DFT results

[PBE+D3(BJ)] As2S3 (space group C2/m): lowest optical phonon at the zone centre (negative if imaginary) = 63.23 cm⁻¹
[SevenNet-l3i5 (machine-learned potential)] NaSb2NbO6 (space group P4mm): lowest optical phonon at the zone centre (negative if imaginary) = -155.5 cm⁻¹
[DFT-PBE] MgGeO3 (space group Cm), shear strain of +4.5% between the [010] and [100] directions: mean distance to the nearest neighbour = 1.845 Å, shortest distance from O to its first shell of neighbours = 1.733 Å, longest distance from O to its first shell of neighbours = 2.200 Å
[HSE03] SnTiO4 (space group P-3m1): calculated smallest direct gap = 3.862 eV
[DFT-PBEsol] Sc2MoN2O2 (space group P-6m2), cell parameters taken from Y2MoN2O2 (remark: doubtful): spin polarisation near the Fermi level = -15.15 %, largest spin moment on one atom = 0.675 μB
[DFT-PBE] YNi5 (space group P6/mmm): magnetic moment = 0.24 μB per atom
[DFT-PBE] CsKSnCl6 (space group P4/nmm) (remark: doubtful: it includes the strain energy of another functional's geometry): formation energy = -1.52 eV per atom
[DFT-PBE] Rh2O3 (space group R-3c), +0.75% biaxial strain in the (10-10) plane (remark: doubtful): electron effective mass = 2.42 electron masses
[DFT-PBE] PbGeTi2O6 (space group I4mm), (001) in-plane biaxial strain of -3%, no out-of-plane cell relaxation: hole mass (harmonic mean over directions) = 0.715 m_e, energy relative to the unstrained cell = 20.68 meV/atom, mean in-plane stress, positive in tension = -8.318 GPa
[PET-OMat-S (machine-learned potential)] NbNBr (space group Cmmm): volume = 17.8 Å³ per atom
[DFT-PBE] rutile FeF2 (space group P42/mnm), on the lattice of CoF2: calculated smallest direct gap = 0.233 eV
[r2SCAN+D3(BJ)] TiWS2Se2 (space group P3m1): volume = 19.8 Å³ per atom